| compound | symmetry | case | method | remark | ΔE_B(Zr 3d) relative to the perfect crystal [eV] | Zr 3d BE shift due to initial-state effects, relative to the perfect lattice [eV] | final-state contribution to the Zr 3d core-level shift relative to the perfect crystal [eV] |
|---|---|---|---|---|---|---|---|
| monoclinic ZrO2 | P2_1/c, #14 | barium on the zirconium site (Ba_{Zr}), charge -2, atom: Zr with 7 O at 1.94 to 2.28 Å, 4.0 Å from the defect | r2SCAN ΔSCF | such values missed their lab check, which had only other elements; HSE06 may give another structure | -0.55 | -0.54 | -0.01 |